Simulation summary

CaB2PtO6 (R-3), Si substituting for B, 25% Si by revTPSS (remark: doubtful: the moment doesn't fit the electron count, so bands are partly filled on this k-mesh) → cell spin magnetic moment 0.826 Bohr magnetons, maximum atom-resolved spin moment 0.512 Bohr magnetons
willemite-II silicon nitride, neutral missing N atom, 28-atom supercell by PBEsol+D3(BJ) → cell spin magnetic moment 1 Bohr magnetons, maximum atom-resolved spin moment 0.192 Bohr magnetons
InGa2P3 (P3m1, #156), Ti substitutional on Ga (site 1 of 2), 1 out of 8 by GGA-PBEsol (remark: doubtful) → cell spin magnetic moment 0.998 Bohr magnetons, maximum atom-resolved spin moment 0.674 Bohr magnetons
hexagonal lanthanum oxide, As substitutional on O (6-fold site), 1 out of 18 by PBE+D3 → cell spin magnetic moment 1 Bohr magnetons, maximum atom-resolved spin moment 0.314 Bohr magnetons
AlBAsSb (R3m, #160), neutral H interstitial, 28-atom supercell by vdW-DF-C09 → cell spin magnetic moment 1 Bohr magnetons, maximum atom-resolved spin moment 0.407 Bohr magnetons
CaMnAsBi (I-4m2, #119), Fe substitutional on Mn, +3% biaxial strain in the (001) plane (indexed on the ordered cell), 1 in 10 by GGA-PBEsol (remark: doubtful) → cell spin magnetic moment 0.218 Bohr magnetons, maximum atom-resolved spin moment 3.368 Bohr magnetons
AlGaScN3 (P3m1, #156), Si substitutional on Ga (site 2 of 2), 1 out of 6 by B3LYP (remark: doubtful) → cell spin magnetic moment 0.500 Bohr magnetons, maximum atom-resolved spin moment 0.123 Bohr magnetons
ordered Mg0.25Zn0.75O (Pm, #6), N substitutional on O (site 4 of 4), with 25% nitrogen by GGA-PBE (remark: doubtful) → cell spin magnetic moment 0.184 Bohr magnetons, maximum atom-resolved spin moment 0.097 Bohr magnetons
InScCS (P3m1, #156), neutral missing In atom, 36-atom supercell by GGA-PBE → cell spin magnetic moment 0.940 Bohr magnetons, maximum atom-resolved spin moment 0.060 Bohr magnetons
ordered MoS1.5Se0.5 (P3m1, #156), neutral interstitial Mo, 24-atom supercell by PBE0 (remark: doubtful) → cell spin magnetic moment 0.500 Bohr magnetons, maximum atom-resolved spin moment 0.147 Bohr magnetons
InGaS3 (R32), Ge substituting for Ga, 25% Ge by mBJ (remark: doubtful) → cell spin magnetic moment 0.906 Bohr magnetons, maximum atom-resolved spin moment 0.226 Bohr magnetons
ordered Ga0.5Al1.5O3 (R3, #146), Sn substitutional on Ga, 1 out of 4 by GGA-PBE → cell spin magnetic moment 1 Bohr magnetons, maximum atom-resolved spin moment 0.735 Bohr magnetons
ordered W0.5Mo0.5S2 (P-6m2, #187), neutral missing Mo atom, 24-atom supercell by LDA (remark: doubtful: the moment doesn't fit the electron count, so bands are partly filled on this k-mesh) → cell spin magnetic moment 1.825 Bohr magnetons, maximum atom-resolved spin moment 0.244 Bohr magnetons
CdZn3O4 (P3m1), neutral Zn vacancy (site 1 of 3), 32-atom cell by GGA-PBE (remark: doubtful: the moment doesn't fit the electron count, so bands are partly filled on this k-mesh) → cell spin magnetic moment 1.76 Bohr magnetons, maximum atom-resolved spin moment 0.277 Bohr magnetons
ordered ZnS0.5Se0.5 (R3m, #160), Bi substitutional on Zn (next to 3 S and 1 Se), 1 out of 14 by GGA-PBEsol → cell spin magnetic moment 0.999 Bohr magnetons, maximum atom-resolved spin moment 0.313 Bohr magnetons
Al12P9Sb2As (Cm, #8), neutral missing P atom (site 4 of 6), 24-atom supercell by WC (remark: doubtful) → cell spin magnetic moment 0.058 Bohr magnetons, maximum atom-resolved spin moment 0.006 Bohr magnetons
Sn2ZrS6 (P-3m1, #164), Ta substitutional on Zr, 1 out of 4 by PBE+D3(BJ) (remark: doubtful) → cell spin magnetic moment 0.334 Bohr magnetons, maximum atom-resolved spin moment 0.113 Bohr magnetons
cadmium oxide (P42/mnm, #136), N substitutional on O, 1 out of 16 by PBEsol+D3 → cell spin magnetic moment 1.074 Bohr magnetons, maximum atom-resolved spin moment 0.574 Bohr magnetons
thortveitite (Sc2Si2O7) (C2/m), neutral Sc vacancy, 33-atom cell by GGA-PBE → cell spin magnetic moment 3 Bohr magnetons, maximum atom-resolved spin moment 0.474 Bohr magnetons
SnSe2O6 (Pa-3), Al substituting for Sn, 1 in 4 by GGA-PBE → cell spin magnetic moment 0.999 Bohr magnetons, maximum atom-resolved spin moment 0.075 Bohr magnetons
W3MoS2Se6 (P3m1), I substituting for S (next to 3 Mo), 1 in 6 by PBE+D3(BJ) (remark: doubtful) → cell spin magnetic moment 0.254 Bohr magnetons, maximum atom-resolved spin moment 0.064 Bohr magnetons
In3ScO6 (R3, #146), Cd substitutional on In (site 2 of 3), with 16.7% cadmium by LDA → cell spin magnetic moment 1 Bohr magnetons, maximum atom-resolved spin moment 0.182 Bohr magnetons
cubic cadmium sulfide (F-43m, #216), neutral missing Cd atom, 32-atom supercell by GGA-PBEsol (remark: doubtful: the moment doesn't fit the electron count, so bands are partly filled on this k-mesh) → cell spin magnetic moment 0.609 Bohr magnetons, maximum atom-resolved spin moment 0.052 Bohr magnetons
MnVSr3O8 (R3m, #160), neutral missing O atom (site 3 of 4), 26-atom supercell by GGA-PBEsol → cell spin magnetic moment 5.999 Bohr magnetons
Bi2InSbS2Te4, neutral Bi-on-Te antisite (site 4 of 4) in a sheet, 20-atom cell by LDA (remark: doubtful) → cell spin magnetic moment 0.003 Bohr magnetons, maximum atom-resolved spin moment 0.000 Bohr magnetons
Al3GaIn2N6 (P3m1, #156), neutral missing In atom (site 2 of 2), 36-atom supercell by GGA-PBE → cell spin magnetic moment 3.002 Bohr magnetons, maximum atom-resolved spin moment 0.498 Bohr magnetons
3C-SiC (F-43m), Bi substituting for Si, 1 in 27 by GGA-PBE (remark: doubtful) → cell spin magnetic moment 0.280 Bohr magnetons, maximum atom-resolved spin moment 0.004 Bohr magnetons
ordered Si0.5Ge0.5 (P-1, #2), Co substitutional on Si (next to 1 Ge and 3 Si), 1 out of 16 by GGA-PBE (remark: doubtful: the moment doesn't fit the electron count, so bands are partly filled on this k-mesh) → cell spin magnetic moment 0.641 Bohr magnetons, maximum atom-resolved spin moment 0.243 Bohr magnetons
ordered SrZr0.5Ti0.5O3 (I4/m, #87), N substitutional on O (6-fold site), with 16.7% nitrogen by mBJ → cell spin magnetic moment 1 Bohr magnetons, maximum atom-resolved spin moment 0.705 Bohr magnetons
wurtzite GaN (P63mc), neutral N vacancy, 36-atom cell by GGA-PBEsol (remark: doubtful) → cell spin magnetic moment 0.411 Bohr magnetons, maximum atom-resolved spin moment 0.026 Bohr magnetons
hexagonal BaTiO3 (P63/mmc), Fe substituting for Ti (site 2 of 2), 1 in 6 by GGA-PBEsol → cell spin magnetic moment 4 Bohr magnetons, maximum atom-resolved spin moment 3.419 Bohr magnetons
tin dioxide, P substitutional on O in a sheet, with 4.17% phosphorus by r²SCAN → cell spin magnetic moment 1 Bohr magnetons, maximum atom-resolved spin moment 0.327 Bohr magnetons